| Formula | Case | Theory | Result |
|---|---|---|---|
| gas-phase reaction WF$_6$ + HCOOH → W(HCOO)F$_5$ + HF | - | ωB97X-D3(BJ) (ωB97X-V for some structures) | activation entropy ΔS‡ at 298 K and 1 bar for the singlet pathway from isolated reactants -157.4 J/(mol K); ΔE$_{ZPE}$ (singlet TS minus separated reactants) 2.6 kJ mol⁻¹ |
| the gas-phase reaction CH3CH2SH + Si(NH2)4 → NH3 + Si(NH2)3(SCH2CH3) | second reactant: a molecular model of an amino group; surface modeled: silicon nitride | ωB97X-D3(BJ) | activation entropy ΔS‡ at 298 K and 1 bar for the singlet pathway from isolated reactants -168.4 J/(mol K); ΔE$_{ZPE}$ (singlet TS minus separated reactants) 10.7 kJ mol⁻¹ |
| gas-phase reaction CoCp(CO)2 + C6H5OH → Co(OC6H5)(CO)2 + CpH | second reactant: a molecular model of a phenolic hydroxyl; surface modeled: an oxidised carbon mask, or a resist | ωB97X-D3(BJ) | activation entropy ΔS‡ at 298 K and 1 bar for the singlet pathway from isolated reactants -179.8 J/(mol K); ΔE$_{ZPE}$ (singlet TS minus separated reactants) -12.5 kJ mol⁻¹ |
| gas-phase abstraction Rh(acac)(cod) + H → Rh(CH3C(O)CHC(CH2)O)(cod) + H2 | acac: acetylacetonate, cod: 1,5-cyclooctadiene | ωB97X-D3(BJ) | ΔS‡(298 K, 1 bar) relative to separated reactants on the doublet surface -94.5 J/(mol K); ΔZPE‡ (doublet, relative to separated reactants) -6.6 kJ mol⁻¹ |
| gas-phase formation of SiH$_3$SiF$_3$ and SiH$_3$F from SiF$_4$ and Si$_2$H$_6$ by silylation | - | ωB97X-D3(BJ) | activation entropy ΔS‡ at 298 K and 1 bar for the singlet pathway from isolated reactants -154.8 J/(mol K); ΔE$_{ZPE}$ (singlet TS minus separated reactants) 7.3 kJ mol⁻¹ |
| gas-phase reaction Al(CH3CH(CH3)O)(CH3)2 + Si(OH)(OSiH3)3 → Al(CH3CH(CH3)O)(CH3)(OH) + Si(CH3)(OSiH3)3 | second reactant: a molecular model of a lone silanol; surface modeled: silica | ωB97X-D3(BJ) | activation entropy ΔS‡ at 298 K and 1 bar for the singlet pathway from isolated reactants -271.9 J/(mol K); ΔE$_{ZPE}$ (singlet TS minus separated reactants) 13.1 kJ mol⁻¹ |